optB86b-vdW gives ordered In<sub>0.5</sub>Al<sub>0.5</sub>GaPBi (Amm2) an electronic DOS in a window of about ±0.4 eV centered on the Fermi energy of 0.113 states/eV per atom.
r2SCAN predicts that La5YAu4Cd2 (I4mm) (on the lattice of La5YAu4Zn2) has an electronic DOS in a window of about ±0.4 eV centered on the Fermi energy of 0.830 states/eV per atom.